We ran r2SCAN ΔSCF on r2SCAN+rVV10 geometries on a surface Ir atom (bonded to 9 Ir, and to Cu of the adsorbate; level with the adsorbate-free surface's top heavy atom; one of 3 alike) beside the adsorbed product of the step Cu(acac)2 → Cu(acac)* + acac* on bare Ir(111) slab (coverage 0.98 per nm²) (remark: its lab check passed, but had no case like this; the product may have lower forms) and found that its Ir 4f7/2 binding energy (referenced to the Fermi level, calibrated to one measured line) is 60.36 eV, its EB(Ir 4f7/2) − EB(substrate Ir 4f7/2) is -0.45 eV, its Ir 4f7/2 initial-state shift vs. the substrate line is -0.43 eV and its Ir 4f7/2 final-state shift vs. the substrate line is -0.02 eV.